{"formula": "tetragonal intermetallic YCuIn2", "sg": "I4/mmm, no. 139", "xc": "phonons alone in r²SCAN, at 300 K", "r2SCAN electron mean free path at 300 K [nm]": 12.0}
{"formula": "monoclinic K1 S2 Sb1", "sg": "C2/c, no. 15", "xc": "r²SCAN with independent particles and HSE06's gap, at 589 nm", "birefringence at 589 nm (if below the direct band gap)": 0.698, "refractive index at 589 nm (for photon energies below the direct gap)": 2.74}
{"formula": "rhombohedral B2 Ca1 Ge1 O6", "sg": "R-3, no. 148", "xc": "Boltzmann equation in r²SCAN", "wave-like tunneling fraction of the lattice thermal conductivity at 300 K from the Boltzmann transport equation with r2SCAN [%]": 2.15, "κ_L,max/κ_L,min (r2SCAN, 300 K)": 1.85, "smallest principal value of the lattice thermal conductivity tensor at 300 K calculated with the r²SCAN functional [W/m-K]": 8.37, "mean relative phonon linewidth at 300 K (r2SCAN) [%]": 1.1, "directionally averaged lattice thermal conductivity κ_L at 300 K from the r2SCAN phonon BTE [W/m-K]": 13.09}
{"formula": "orthorhombic As3 In5 S3", "sg": "Pmm2, no. 25", "case": "temperature: 300", "xc": "Boltzmann equation in PET-MAD, on a structure that the potential relaxed and DFT didn't", "average lattice thermal conductivity at 300 K from the Boltzmann transport equation with a machine-learned potential [W/m-K]": 5.57, "lattice thermal conductivity along the most conductive direction at 300 K from the Boltzmann transport equation with a machine-learned potential [W/m-K]": 9.15, "smallest eigenvalue of κ_lat (ML potential, phonon BTE, T = 300 K) [W/m-K]": 2.11, "ratio of maximum to minimum directional lattice thermal conductivity at 300 K from the Boltzmann transport equation with a machine learning interatomic potential": 4.35, "mean phonon thermal conductivity κ_ph at 300 K for isotopically pure material (Boltzmann transport, machine-learned force field) [W/m-K]": 5.59, "mean relative phonon linewidth at 300 K (BTE, machine-learning potential) [%]": 1.82}
{"formula": "Ba2BiNbO6", "sg": "R-3", "xc": "r²SCAN", "magnetic moment per atom [μ_B/atom]": 0.00}
{"formula": "tetragonal intermetallic CaAg2Au4", "sg": "I4/mmm, no. 139", "xc": "r²SCAN", "crystallographic density D_x [g/cc]": 12.65, "formation energy ΔE_cp relative to the most competing phases [meV/atom]": 6, "cohesion energy [eV per atom]": 3.45, "DOS at the Fermi level [per eV per atom]": 0.33}
{"formula": "hexagonal intermetallic Ni3InGa2(30-31) surface", "sg": "P6/mmm, no. 191", "case": "ISPIN = 1", "xc": "GGA-PBEsol", "work function [eV]": 4.49}
{"formula": "orthorhombic zirconium indium hydride Zr3InH2", "sg": "Ama2, no. 40", "xc": "r²SCAN", "shear modulus G [GPa]": 51, "modulus of elasticity [GPa]": 131}
{"formula": "A-site-ordered perovskite LaCu3Cr4O12", "xc": "r²SCAN", "crystallographic density D_x [g/cc]": 6.23, "formation energy ΔE_cp relative to the most competing phases [meV/atom]": -5, "cohesion energy [eV per atom]": 5.21}
{"formula": "YSb3Se6", "sg": "P21/m", "xc": "HSE", "calculated band gap [eV]": 1.22}
{"formula": "orthorhombic O1 Si1 Ti3", "sg": "Cmcm, no. 63", "xc": "GGA-PBEsol", "room-temperature resistivity [uOhm cm]": 35.4}
{"formula": "rhombohedral Al2 Ba1 O7 Sb2", "sg": "R32, no. 155", "xc": "r²SCAN", "calculated minimum direct band gap [eV]": 4.01}
{"formula": "rhombohedral Cd1 In1 Sb1 Te1", "sg": "R3m, no. 160", "xc": "HSEsol", "static dielectric constant ε_0": 12.6}
{"formula": "tetragonal copper magnesium indium sulfide CuMg2InS4", "sg": "I-42m, no. 121", "xc": "TASK", "calculated offset of the lowest direct gap above the band gap from the TASK meta-GGA [eV]": 0.00}
{"formula": "tetragonal Li2 O4 Si1 Sr1", "sg": "I-42m, no. 121", "xc": "r²SCAN", "volume per atom [Å^3/atom]": 11.1}
{"formula": "rhombohedral zinc aluminum chromium oxide Zn2Al3CrO8", "sg": "R-3m, no. 166", "xc": "r²SCAN+U", "calculated band gap [eV]": 3.85}
{"formula": "ThRu2P2", "sg": "Pnma", "xc": "r²SCAN", "K_0 [GPa]": 198}
{"formula": "orthorhombic intermetallic Ru5Rh3", "sg": "Pmm2, no. 25", "xc": "phonons alone in r²SCAN, at 300 K", "r2SCAN electron mean free path at 300 K, including any spin-orbit correction [nm]": 5.9, "phonon contribution to the electrical resistivity at 300 K [uOhm cm]": 11.76}
{"formula": "Sr8V6O19", "sg": "C2", "xc": "r²SCAN+U", "magnetic moment per atom [μ_B/atom]": 0.00}
{"formula": "cubic intermetallic NbSn", "sg": "P213, no. 198", "xc": "r²SCAN", "shear modulus G [GPa]": 46, "modulus of elasticity [GPa]": 125}
{"formula": "monoclinic lanthanum gold oxide LaAuO3(010) surface", "sg": "P21/c, no. 14", "xc": "r²SCAN", "ionization potential (IP) [eV]": 6.17}
{"formula": "KNa3Hf2O6", "sg": "P63/mcm", "xc": "r²SCAN", "volume per atom [Å^3/atom]": 13.4}
{"formula": "CuInAl4S8", "sg": "R3m", "xc": "HSE", "HSE06 lattice thermal conductivity in the a direction at 300 K from the phonon BTE [W/m-K]": 4.10, "lattice thermal conductivity along the b axis at 300 K from the Boltzmann transport equation with HSE06 [W/m-K]": 4.10, "κ_L,c (300 K, BTE, HSE06) [W/m-K]": 4.99, "cutoff MFP giving half of the total lattice thermal conductivity at 300 K by the BTE with the HSE06 hybrid functional [nm]": 84.3, "orientation-averaged phonon thermal conductivity at 300 K excluding phonon-isotope scattering (BTE with the HSE06 hybrid functional) [W/m-K]": 4.41, "4ph share of the total scattering rate of heat-carrying phonons at 300 K (HSE06 phonon BTE) [%]": 6.2}
{"formula": "monoclinic Ag2 Cd1 S1 Se3 Si1(111) surface", "sg": "Cm, no. 8", "xc": "r²SCAN", "surface energy σ [J/m^2]": 0.37}